Calculated properties

With ωB97M-V/SMD//B3LYP-D4 with no outer waters, we obtain for aqueous-phase [Zn(C2H6O2)(H2O)4]2+ (octahedral, singlet, ligand bound by 2 alcohol OH, protonated at coordinated alcohol O ×2; ligand, in any protonation state: ethylene glycol) a Wiberg bond order from Zn to the ligand's alcohol OH of 0.10, a smallest WBI between Zn and a coordinated water molecule of 0.11 and a largest Zn–water Wiberg bond order of 0.12.